Simulation summary

ordered InP0.5As0.5 in P-4m2, -2% biaxial strain in the (100) plane | PBE+SOC | calculated band gap: 0.24 eV
Bi3Te2Se in P3m1, -2.4% biaxial strain in the (0001) plane | PET-MAD-S 1.6+D3(BJ) (machine-learned potential) | volume: 32.6 Å³ per atom
B2AlSb3 in P3m1 | MACE-MPA-0 (machine-learned potential) | volume: 21.8 Å³ per atom
monoclinic gallium oxide, +1.12% shear strain between [001] and [010] | GFN1-xTB (tight binding) | energy relative to the unstrained cell: 0.021 meV/atom | shear stress: 0.081 GPa
CrTa2C3 in P-3m1 | r2SCAN | density of states within about 0.2 eV of the Fermi level: 0.243 states/eV per atom | spin polarisation near the Fermi level: -17.23 % | largest spin moment on one atom: 2.413 μB
WCaO3 in Pm-3m | PET-OMAD-S (machine-learned potential) | shear modulus (Hill average): 39.18 GPa | Young's modulus (Hill average): 110.6 GPa | elastic constant C11: 393.3 GPa | elastic constant C12: 114.8 GPa | elastic constant C44: 10.36 GPa | Poisson's ratio (Hill average): 0.411
CsCl-type FeTi, +1.2% biaxial strain in the (001) plane | r2SCAN | density of states within about 0.2 eV of the Fermi level: 0.189 states/eV per atom | mean Fermi velocity: 5.820 10⁵ m/s | energy relative to the unstrained cell: 5.496 meV/atom | mean in-plane stress, positive in tension: 5.614 GPa
CrN in I4/mmm, on the lattice of MoN | PBE+D3(BJ) (remark: doubtful) | density of states within about 0.2 eV of the Fermi level: 0.775 states/eV per atom | mean Fermi velocity: 3.366 10⁵ m/s
In3P2As in Cm, Cm order with 39% unlike pairs | r2SCAN | volume: 26.6 Å³ per atom
AgRh3B4 in Pmm2, +1% uniaxial strain along [001] | PBE | volume: 10.7 Å³ per atom
Ga3AlB4N4P4 in P-6m2, +3% biaxial strain in the (0001) plane | PBE+D3(BJ) | strain normal to the (0001) plane: -0.175 %
NbTaY2O8 in P2, at 12 GPa | r2SCAN | longest distance from Nb to its first shell of neighbours: 1.945 Å | change in volume: -6.429 %
Ti2CGe MAX phase | LDA | density of states within about 0.2 eV of the Fermi level: 0.414 states/eV per atom
AlIrRuTi in P4mm, +3% uniaxial strain along [001], other dimensions held | HSE03 | calculated band gap: 0.00 eV
MgLiAs in Pnma | PET-OMAD-S (machine-learned potential) | lowest optical phonon at the zone centre (negative if imaginary): 90.26 cm⁻¹
NbVO4 in Cmmm, +2% biaxial strain in the (010) plane | PBE | net magnetic moment: 0.32 μB per atom